Q: What does r2SCAN + transition-state theory give for low-density amorphous InGaZnO$_4$ (4.75 g/cm³) with an O vacancy (sample-averaged) (remark: a learned potential made the glass; not checked against measurements)?
A: The log10 of the effective defect diffusivity in cm²/s at 100 °C, Fermi level at the conduction band minimum, including trapping at charge 0 is -22.3, the log10 of the effective defect diffusivity in cm²/s at 200 °C, Fermi level at the conduction band minimum, including trapping at charge 0 is -17.9, the log10 of the effective defect diffusivity in cm²/s at 300 °C, Fermi level at the conduction band minimum, including trapping at charge 0 is -15.0 and the log10 of the effective defect diffusivity in cm²/s at 400 °C, Fermi level at the conduction band minimum, including trapping at charge 0 is -13.0.